Compound & Space group & Functional & Mass per unit volume [g/cm3] & Formation energy ΔEcp relative to the most competing phases [meV/atom] & Cohesive energy [eV atom⁻¹] \\
\hline
Li5NbO5 & C2/m & DFT (r2SCAN) & 3.21 & 35 & 5.02 \\